DFT results

| crystal | case | theory | remark | free-surface segregation energy of a solute on the Ru fracture surface relative to substitution in bulk NiAl, negative if bound [eV] |
|---|---|---|---|---|
| atom of molybdenum replacing nickel at the coincidence interface joining the (110) face of NiAl to the (0001) face of ruthenium | 1 solute per 0.93 nm², 8:15 surface unit cell match, twist angle 30°, Ru strain -0.2% and -2.2% | DFT (r2SCAN) | not checked against measurements; an idealized interface, with no sites tried inside the Ru; the conductor would break within itself first | 0.36 |